With r2SCAN+U, we obtain for Rb3Li2UCl9 [P-3m1] a volume of 28.4 Å³ per atom.

With r²SCAN, we obtain for GdAgOSe [P4bm] an electrons per atom (filled shells, Ag 4d) of 9.8, a band centre from the valence band top (filled shells, Ag 4d) of -3.79 eV, an electrons per atom (filled shells, Gd 5d) of 1.3, a band centre from the valence band top (filled shells, Gd 5d) of -3.42 eV, an electrons per atom (filled shells, Gd 4f) of 7.1 and a band centre from the valence band top (filled shells, Gd 4f) of -3.95 eV.